Within r2SCAN+rVV10, arsenic monoselenide (As₄Se₄) (P2₁/c) is found to have a particle elongation (Gibbs–Wulff construction) of 1.12, an equilibrium morphology flatness of 1.03, a fractional area of the dominant set of symmetry-equivalent faces on the Wulff polyhedron of 20 % and a ΔE_f (5 nm particle) of -0.068 eV per atom.

Within r2SCAN+rVV10, Al₅Co (I4/mcm) is found to have a particle elongation (Gibbs–Wulff construction) of 1.07, an equilibrium morphology flatness of 1, a fractional area of the dominant set of symmetry-equivalent faces on the Wulff polyhedron of 25 %, a weighted surface energy of the Wulff shape of 1.58 J m-2, a ΔE_f (5 nm particle) of -0.035 eV per atom and a sphericity of the Wulff shape of 0.97.

Sc5SeS4 (R-3m) was studied in r²SCAN, where its particle elongation (Gibbs–Wulff construction) equals 1, its equilibrium morphology flatness equals 1, its fractional area of the dominant set of symmetry-equivalent faces on the Wulff polyhedron equals 100 %, its weighted surface energy of the Wulff shape equals 0.597 J m-2, its ΔE_f (5 nm particle) equals -1.947 eV per atom and its sphericity of the Wulff shape equals 0.81.

Ti₅ON₄ (Immm) was studied in r²SCAN, where its particle elongation (Gibbs–Wulff construction) equals 1.02, its equilibrium morphology flatness equals 1.02, its weighted surface energy of the Wulff shape equals 1.42 J m-2, its ΔE_f (5 nm particle) equals -1.958 eV per atom and its sphericity of the Wulff shape equals 0.83.

SnHgCu₂S₄ (I-42m) was studied in r2SCAN+rVV10, where its particle elongation (Gibbs–Wulff construction) equals 1, its equilibrium morphology flatness equals 1.16, its fractional area of the dominant set of symmetry-equivalent faces on the Wulff polyhedron equals 29 %, its weighted surface energy of the Wulff shape equals 0.573 J m-2, its ΔE_f (5 nm particle) equals -0.293 eV per atom and its sphericity of the Wulff shape equals 0.95.

Al₃TaTi₄ (P4/mmm) was studied in r²SCAN, where its particle elongation (Gibbs–Wulff construction) equals 1.05, its equilibrium morphology flatness equals 1, its weighted surface energy of the Wulff shape equals 1.96 J m-2, its ΔE_f (5 nm particle) equals -0.078 eV per atom and its sphericity of the Wulff shape equals 0.93.

Within r2SCAN+rVV10, BiTi₇ (I4/mmm) is found to have a particle elongation (Gibbs–Wulff construction) of 1, an equilibrium morphology flatness of 1.22, a weighted surface energy of the Wulff shape of 1.73 J m-2, a ΔE_f (5 nm particle) of 0.176 eV per atom and a sphericity of the Wulff shape of 0.95.

V₂Ti₃Si₃ (P6₃/mcm) was studied in r²SCAN, where its particle elongation (Gibbs–Wulff construction) equals 1, its equilibrium morphology flatness equals 1.07, its fractional area of the dominant set of symmetry-equivalent faces on the Wulff polyhedron equals 28 %, its weighted surface energy of the Wulff shape equals 2.51 J m-2, its ΔE_f (5 nm particle) equals -0.525 eV per atom and its sphericity of the Wulff shape equals 0.98.

AlLaSi₂ (P-3m1) was studied in r²SCAN, where its particle elongation (Gibbs–Wulff construction) equals 1, its equilibrium morphology flatness equals 1.017, its fractional area of the dominant set of symmetry-equivalent faces on the Wulff polyhedron equals 54 %, its weighted surface energy of the Wulff shape equals 0.84 J m-2, its ΔE_f (5 nm particle) equals -0.413 eV per atom and its sphericity of the Wulff shape equals 0.91.

Within r²SCAN, WC-type vanadium(III) nitride (P-6m2) is found to have a particle elongation (Gibbs–Wulff construction) of 1.09, an equilibrium morphology flatness of 1, a weighted surface energy of the Wulff shape of 3.33 J m-2, a ΔE_f (5 nm particle) of -1.135 eV per atom and a sphericity of the Wulff shape of 0.96.

Cu₃YO₄ (Pm-3n) was studied in r²SCAN, where its particle elongation (Gibbs–Wulff construction) equals 1, its equilibrium morphology flatness equals 1, its weighted surface energy of the Wulff shape equals 0.931 J m-2, its ΔE_f (5 nm particle) equals -1.542 eV per atom and its sphericity of the Wulff shape equals 0.95.

Hf₇Se (Fm-3m) was studied in r²SCAN, where its particle elongation (Gibbs–Wulff construction) equals 1, its equilibrium morphology flatness equals 1, its fractional area of the dominant set of symmetry-equivalent faces on the Wulff polyhedron equals 36 %, its weighted surface energy of the Wulff shape equals 1.54 J m-2, its ΔE_f (5 nm particle) equals 0.213 eV per atom and its sphericity of the Wulff shape equals 0.97.

Within r²SCAN, RuNdAsO (P4/nmm) is found to have a particle elongation (Gibbs–Wulff construction) of 1, an equilibrium morphology flatness of 1.31, a fractional area of the dominant set of symmetry-equivalent faces on the Wulff polyhedron of 28 %, a weighted surface energy of the Wulff shape of 1.38 J m-2, a ΔE_f (5 nm particle) of -1.827 eV per atom and a sphericity of the Wulff shape of 0.94.

Within r²SCAN, MnCu8 (I4/mmm) is found to have a particle elongation (Gibbs–Wulff construction) of 1, an equilibrium morphology flatness of 1.014, a weighted surface energy of the Wulff shape of 1.60 J m-2, a ΔE_f (5 nm particle) of 0.152 eV per atom and a sphericity of the Wulff shape of 0.94.

Within r2SCAN+rVV10, AlGa₁₀ZnHf₄ (P4mm) is found to have a particle elongation (Gibbs–Wulff construction) of 1, an equilibrium morphology flatness of 1.05, a weighted surface energy of the Wulff shape of 1.53 J m-2, a ΔE_f (5 nm particle) of -0.220 eV per atom, a sphericity of the Wulff shape of 0.94 and a contribution of {001} to the surface area of the equilibrium crystal shape (ECS) of 11.4 %.

InY₅Se₄ (I4/m) was studied in r2SCAN+rVV10, where its particle elongation (Gibbs–Wulff construction) equals 1.01, its equilibrium morphology flatness equals 1, its weighted surface energy of the Wulff shape equals 0.79 J m-2, its ΔE_f (5 nm particle) equals -1.594 eV per atom, its sphericity of the Wulff shape equals 0.83 and its contribution of {001} to the surface area of the equilibrium crystal shape (ECS) equals 32.6 %.

Ir₃ScB₂ (P6/mmm) was studied in r²SCAN, where its particle elongation (Gibbs–Wulff construction) equals 1, its equilibrium morphology flatness equals 1.03, its weighted surface energy of the Wulff shape equals 2.032 J m-2, its ΔE_f (5 nm particle) equals -0.481 eV per atom and its sphericity of the Wulff shape equals 0.96.

Within r²SCAN, Rh₂HfSc (Fm-3m) is found to have a particle elongation (Gibbs–Wulff construction) of 1, an equilibrium morphology flatness of 1, a weighted surface energy of the Wulff shape of 1.55 J m-2 and a ΔE_f (5 nm particle) of -0.773 eV per atom.

GaSiO₃ (P-31m) was studied in r²SCAN, where its particle elongation (Gibbs–Wulff construction) equals 1.12, its equilibrium morphology flatness equals 1, its fractional area of the dominant set of symmetry-equivalent faces on the Wulff polyhedron equals 57 %, its weighted surface energy of the Wulff shape equals 1.26 J m-2, its ΔE_f (5 nm particle) equals -2.348 eV per atom and its sphericity of the Wulff shape equals 0.954.

GaNiLa (P2₁/c) was studied in r2SCAN+rVV10, where its particle elongation (Gibbs–Wulff construction) equals 1.1, its equilibrium morphology flatness equals 1.07, its fractional area of the dominant set of symmetry-equivalent faces on the Wulff polyhedron equals 20 %, its weighted surface energy of the Wulff shape equals 1.339 J m-2, its ΔE_f (5 nm particle) equals -0.396 eV per atom and its sphericity of the Wulff shape equals 0.95.

Within r²SCAN, Nb₃TiC₄ (Cmmm) is found to have a particle elongation (Gibbs–Wulff construction) of 1, an equilibrium morphology flatness of 1.05, a weighted surface energy of the Wulff shape of 1.608 J m-2, a ΔE_f (5 nm particle) of -0.580 eV per atom and a sphericity of the Wulff shape of 0.81.

Sc₃C₄ (P4/mnc) was studied in r²SCAN, where its particle elongation (Gibbs–Wulff construction) equals 1.23, its equilibrium morphology flatness equals 1, its fractional area of the dominant set of symmetry-equivalent faces on the Wulff polyhedron equals 47 %, its weighted surface energy of the Wulff shape equals 1.62 J m-2, its ΔE_f (5 nm particle) equals -0.395 eV per atom and its sphericity of the Wulff shape equals 0.92.

Within r²SCAN, Sc3CrO6 (R-3) is found to have a particle elongation (Gibbs–Wulff construction) of 1, an equilibrium morphology flatness of 1.06, a weighted surface energy of the Wulff shape of 1.553 J m-2, a ΔE_f (5 nm particle) of -3.364 eV per atom and a sphericity of the Wulff shape of 0.92.

Within r²SCAN, Sr3MoN4 (C2/c) is found to have a particle elongation (Gibbs–Wulff construction) of 1.154, an equilibrium morphology flatness of 1.12, a fractional area of the dominant set of symmetry-equivalent faces on the Wulff polyhedron of 44 %, a weighted surface energy of the Wulff shape of 0.84 J m-2, a ΔE_f (5 nm particle) of -0.990 eV per atom and a sphericity of the Wulff shape of 0.88.